First-principles data

With r²SCAN+rVV10, we obtain for SbBr₃ (antimony tribromide) [Cmcm] a computed band gap of 2.0 eV.